TASK gives V_O–N complex near the a-HfO₂/a-In₂O₃ interface (within non-crystalline In₂O₃, 1.3 Å from interface no. 1) (remark: one site in one model; the glass itself may hold the carrier; includes a wider rearrangement of the stack; an unsure charge correction; the same calculation in HSE06 missed its lab check) an E_t − E_v (+4/+3), a-In₂O₃ of 1.32 eV and an E_t − E_v (+3/-1), a-In₂O₃ of 1.67 eV.